{"compound": "aluminium nitride (AlN)", "system": "complex of an O-on-N substitution and a Ti-on-Al substitution (O_N–Ti_Al), charge -1, spin 3/2, about C1 symmetry, nucleus: Ti with 3 N at 2.06 to 2.21 Å and 1 O at 2.16 Å, part of the defect and with the most spin", "method": "r2SCAN on HSE06 geometries", "remark": "transition-metal guests' couplings missed their lab check; much of the isotropic part may be the PAW potential's error; the orbital term is left out, and may be large; in a test radical the isotropic part was over 25% off the all-electron value", "A_iso(⁴⁷Ti) [MHz]": -7.77}
{"compound": "anatase (titania)", "system": "complex of a N-on-O substitution and a N-on-O substitution (N_O–N_O), charge +1, spin 1/2, about Cs symmetry, nucleus: Ti with 5 O at 1.93 to 2.01 Å and 1 N at 2.05 Å, 2.05 Å from the atom with the most spin", "method": "r2SCAN on HSE06 geometries", "remark": "hardly checked against measurements for such a metal; this charge is never the stable one; much of the isotropic part may be the PAW potential's error; the orbital term is left out, and may be large; in a test radical the isotropic part was over 25% off the all-electron value", "A_iso(⁴⁷Ti) [MHz]": 7.35}
{"compound": "ferroelectric orthorhombic hafnium dioxide", "system": "Ti-on-Hf substitution (Ti_Hf), charge +2, spin 1, about C1 symmetry, nucleus: Ti with 7 O at 1.91 to 2.25 Å, part of the defect, 2.25 Å from the atom with the most spin", "method": "DD-PBE0 on HSE06 geometries", "remark": "transition-metal guests' couplings missed their lab check; a lower, rearranged state exists; much of the isotropic part may be the PAW potential's error; the electron may be partly the host's own; the orbital term is left out, and may be large", "A_iso(⁴⁷Ti) [MHz]": 3.24}